Calculated properties

| Crystal | Symmetry | Method | ΔE$_{f}$ [eV per atom] |
|---|---|---|---|
| CuSiF6·4H2O | P21/c | r²SCAN+U+rVV10 | -1.85 |
| PbY$_{2}$Br$_{2}$ | R-3m | r²SCAN+rVV10 | -1.48 |
| Sr$_{2}$Rh$_{3}$PdAs$_{4}$ | P-4m2 | r2SCAN | -0.84 |
| RuICl$_{2}$ | Cmcm | r²SCAN+rVV10 | -0.58 |
| Na$_{3}$TlTh$_{2}$Te$_{6}$ | C2/m | r²SCAN+rVV10 | -1.20 |
| KAlP$_{2}$S$_{6}$ | Fdd2 | r²SCAN+rVV10 | -0.79 |
| C$_{11}$H$_{11}$Br$_{2}$NO$_{5}$ | P-1 | r²SCAN+rVV10 | -0.22 |
| Sr$_{3}$Ca$_{6}$Mg | P2$_{1}$/m | r2SCAN | 0.02 |
| Y$_{3}$Zn$_{9}$Si$_{2}$ | Immm | r2SCAN | -0.38 |
| LaTc$_{2}$Si$_{2}$B | P4/mmm | r2SCAN | -0.68 |
| BaMoF$_{5}$ | P2$_{1}$2$_{1}$2$_{1}$ | r²SCAN+U | -3.42 |
| U$_{2}$Np$_{3}$O$_{10}$ | P-1 | r²SCAN+U | -3.75 |
| Yb$_{5}$Sn$_{3}$ | P6$_{3}$/mcm | r2SCAN | -0.74 |
| Hf$_{5}$Ir$_{3}$ | P6$_{1}$22 | r2SCAN | -0.87 |
| Ba$_{2}$Ac$_{2}$Fe$_{4}$O$_{11}$ | Cmmm | r²SCAN+U | -2.63 |
| AgPdF$_{6}$ | P-1 | r2SCAN | -1.41 |